DFT results

* anatase HfO2 (I41/amd), at 9 GPa: PET-OMat-S (machine-learned potential) enthalpy relative to the fluorite structure 80.35 meV/atom
* TaSiC2 (P3m1): PBEsol energy of formation 0.01 eV/atom
* ordered Sb2Se1.5Te1.5 (P-1): PET-OMat-S+D3(BJ) (machine-learned potential) lowest optical phonon at the zone centre (negative if imaginary) 36.02 cm⁻¹
* MoO2Br2 (Cc), [001], [010] shear strain component = +3%: LDA hole mass (harmonic mean over directions) 0.825 m_e, energy relative to the unstrained cell 1.705 meV/atom, shear stress 0.864 GPa
* TiSiO4 (Cmmm), -2.25% (010) biaxial strain, out-of-plane dimension fixed: PET-OMat-S (machine-learned potential) (remark: without LO-TO splitting) top optical phonon 879 cm-1
* Bi3InS3Se3 (R3m): r2SCAN+D4 (remark: doubtful: it includes the strain energy of another functional's geometry) energy of formation -0.50 eV/atom
* PbSn3O4, freestanding sheet: PBEsol (remark: doubtful) electron affinity 2.15 eV
* ordered Sc0.25In0.5Ga0.25N (P3m1), pressurized to 2.5 GPa: PBE calculated smallest direct gap 0.894 eV
* ThPdSn (F-43m): r2SCAN+rVV10 calculated smallest direct gap 0.638 eV
* ordered Sn0.5Ge0.5O2 (Cmmm): PBE+D3(BJ) lowest optical phonon at the zone centre (negative if imaginary) 108.7 cm⁻¹
* AlN (Fm-3m): r2SCAN hole mass (harmonic mean over directions) 0.576 m_e
* PdNi3GeSi3 (Pm), at 12 GPa: PBEsol calculated band gap 0.00 eV